According to r2SCAN+U shifted to the HSE06 gap, VLa2BaO5 (Immm, no. 71) has a long-wavelength refractive index of 2.35, an electronic dielectric constant of 5.54, a real part of the complex refractive index at 589 nm of 2.23, an optical birefringence (λ → ∞) of 0.227, a birefringence at 589 nm of 0.362 and a direct optical absorption onset E_onset at 1 μm⁻¹ of 1.13 eV.